Calculated properties

Formula; Space group; Method; Result; measured
α-YSF; P4/nmm; GGA-PBE; "crystallographic density D_x 4.72 g/cm3; ΔE vs. competing phases 3 meV atom⁻¹; cohesive energy 5.81 eV atom⁻¹"; density 4.79 g/cm³ (tetragonal PbFCl type, X-ray density)
PdTlPb2; Cmce, no. 64; r²SCAN; "crystallographic density D_x 11.75 g/cm3; ΔE vs. competing phases 12 meV atom⁻¹; cohesive energy 3.11 eV atom⁻¹; D(E_F) 0.46 per eV per atom"; -